DFT results

transition-state theory on r2SCAN+rVV10 predicts that the reaction B-O + HF → B-F + H-O of one molecule with one B-O bond in BPSG with an atomic ratio B:P:Si = 3:2:14 (modeled as Si$_{28}$B$_{6}$P$_{4}$O$_{75}$) (one representative 1.36 Å B–O bond in a 124° B–O–Si linkage, with 3 O ligands on the attacked B and 1 B and 1 Si on the leaving O) (remark: not checked against measurements; the glass is a bond-switching model; may be several orders of magnitude too high; the attacked bond doesn't fully break; no tunnelling or back reaction) has a log₁₀ of the elementary-step rate constant in s⁻¹ once the molecule has reached the bond, at 25 °C of -8.0 and a log10 of the number of reactions per bond per second at 25 °C when equilibrated with the gas at 1 bar of -8.1.